Simulation summary

| formula | system | functional | remark | apparent activation energy relative to the gas-phase reactant [eV] | transition-state energy relative to that on the clean surface, both referenced to the gas phase [eV] |
|---|---|---|---|---|---|
| Al(CH3)2Cl* decomposition to Al(CH3)2* + Cl* over Al/Rh-terminated RhAl(110) with 15.8 atoms/nm² of predeposited rhodium | cell cross-section 1.01 nm^2 | r2SCAN+rVV10//rev-vdW-DF2 | the same calculation in rev-vdW-DF2 missed its lab check on clean surfaces' barriers | -2.58 | -0.75 |